DFT results

Crystal, Symmetry, Case, Method, Shortest Ar-Si distance [Å], Shortest Ar-Ru distance [Å], Distance of Ar from the nearest ideal Ru site (a vacated one) [Å]
cubic ruthenium silicide RuSi, "Pm-3m, no. 221", "V_Ru–Ar complex, Ar next to 8 Si and 6 Ru", r2SCAN, 2.67, 2.99, 0.00